r2SCAN+rVV10 run on α-cristobalite SiO2(101) with 4.9 single silanols per nm², band of the bend of CH bonded to two C and Hf (the 4th highest in wavenumber of 4 such; 4 modes per cell) at the reacting site after the step O-H* + Hf(MeCp)2Me(OMe) → O-Hf(MeCp)2Me* + MeOH, 1.6 nm² cell (remark: such values missed their lab check in r2SCAN+rVV10; the product may have lower forms) finished: minimum harmonic wavenumber among the band's modes = 801 cm^-1, position of the band's highest-lying mode in the harmonic approximation = 846 cm^-1, harmonic IR band position for out-of-plane polarization = 818 cm^-1, harmonic vibrational wavenumber for polarisation in the surface plane = 810 cm^-1